Calculated properties

GW (G0W0@PBEsol) predicts that V₄Co₄SiGe₃ (P4̄3m) (at 16 GPa) has a calculated band gap of 1.03 eV.